[LAK on r2SCAN geometries] amorphous InGaZnO4 cooled from the melt at 270 K/ps, O atom (bonded to 1 Ga and 3 Zn at 1.92 to 2.13 Å), defect-free, quenched sample 5 (remark: such values missed their lab check; a learned potential made the glass): C_Q(¹⁷O) = 1.12 MHz